Simulation summary

RPBE run on gallium(III) nitride in P63mc, wurtzite structure, in biaxial tension in (0001), equal strains in the plane, free along its normal finished: mean in-plane true stress (at 12% biaxial strain) = 25.7 GPa, mean in-plane true stress (at 14% biaxial strain) = 26.9 GPa, mean in-plane true stress (at 16% biaxial strain) = 27.4 GPa, mean in-plane true stress (at 17% biaxial strain) = 27.4 GPa, mean in-plane true stress (at 18% biaxial strain) = 17.3 GPa
rev-vdW-DF2 run on β-Si3N4(0001) with 6.0 NH2 and 6.0 NH per nm², band of the N-H stretch of hydrogen-bonded NH2 bonded to two Si (the higher in wavenumber of 2 such; one mode per cell) at the reacting site before the step N-MoF5* + NH3 → N-MoF4(NH2)* + HF (earlier: MoF6 binds at N-H and loses F as HF; one surface proton had also moved), 1.5 nm² cell (remark: not checked against measurements) finished: infrared intensity (per cell, field normal to the surface) = 140 km/mol